Simulation summary

Crystal & Space group & Case & Theory & Remark & Result \\
\hline
Cu3Ru3Ir2 & P-3m1 & - & DFT-PBEsol & - & atomic volume 13.0 Å^3/atom \\
PtSn3S7Se & Cm, monoclinic & Sb(Sn) center (next to 6 S), 1/6 substitution & SCAN & doubtful: the moment doesn't fit the electron count, so bands are partly filled on this k-mesh & net magnetic moment of the simulation cell (spin only) 0.556 μB; highest spin magnetic moment among all atomic sites 0.084 μB \\